Simulation summary

the (101) Cu₂RhIrRe₂S₈ surface in I-4, tetragonal was studied in r2SCAN (remark: may be polar), where its E_surf equals 0.99 J m⁻².
La2ThSi3O11 in Pn-3 was studied in r2SCAN, where its elastic shear modulus equals 89 GPa and its Young's modulus equals 229 GPa.
Within r2SCAN+U, Ti₂VO₆ in Ima2, orthorhombic is found to have a ρ_calc of 3.94 g/cm³ and an energy above the lowest-energy combination of other phases of 14 meV per atom.
Within r2SCAN+rVV10, BaYAuTeSe₂ in Cmcm, orthorhombic is found to have an average volume per atom of 28.8 Å³ per atom.